According to ωB97M-V//r2SCAN+rVV10, the reaction Al(tfac)* + F* + Htfac(g) → Al(tfac)2* + HF(g) (tfac = trifluoroacetylacetonate) at a top Al atom (originally bonded to 5 F) on α-AlF₃(011̄2), five-coordinated site (lateral cell area of 1.92 nm²) (remark: not checked against measurements; a state may be metastable) has a reaction energy of the ligand's uptake of 0.59 eV.